Simulation summary

r2SCAN predicts that the Mg<sub>Hf</sub>–Ti<sub>Hf</sub> center in polar orthorhombic HfO<sub>2</sub> (Pca2<sub>1</sub>) (lowest-energy configuration for each charge state) (remark: the pair may not be bound; the supercell may bias an open shell's anisotropy; not checked against measurements) has a linear strain dependence of the formation energy under in-plane biaxial tension on (001), defect charge -3, Fermi level pinned at the valence band edge of -28 meV/% and a slope of defect formation energy vs. tensile strain, uniaxial stress along [100], charge -3, Fermi level at the valence band edge of 41 meV/%.

DD-r2SCAN predicts that a Mo<sub>Sn</sub> center in rutile SnO<sub>2</sub> (P4<sub>2</sub>/mnm) (lowest-energy configuration for each charge state) (remark: the supercell may bias an open shell's anisotropy; not checked against measurements) has a linear strain dependence of the formation energy under in-plane biaxial tension on (001), defect charge +1, Fermi level pinned at the valence band edge of 97 meV/% and a slope of defect formation energy vs. tensile strain, uniaxial stress along [100], charge +1, Fermi level at the valence band edge of 19 meV/%.

HSEsol gives the Al<sub>Ge</sub>–Ga<sub>Ge</sub> center in tetragonal GeO<sub>2</sub> (lowest-energy configuration for each charge state) (remark: the supercell may bias an open shell's anisotropy; not checked against measurements) a dE_f/dε for biaxial strain in the (001) plane, tension positive, q = 0 of -69 meV/% and a dE_f/dε (uniaxial stress ∥ [100], tensile ε > 0, q = 0) of -18 meV/%.

DD-r2SCAN predicts that the Mg<sub>Zr</sub>–N<sub>O</sub> center in monoclinic ZrO<sub>2</sub> (P2<sub>1</sub>/c) (lowest-energy configuration for each charge state) (remark: the supercell may bias an open shell's anisotropy; not checked against measurements) has a dE_f/dε for biaxial strain in the (001) plane, tension positive, q = 0 of 15 meV/% and a dE_f/dε (uniaxial stress ∥ [100], tensile ε > 0, q = 0) of -51 meV/%.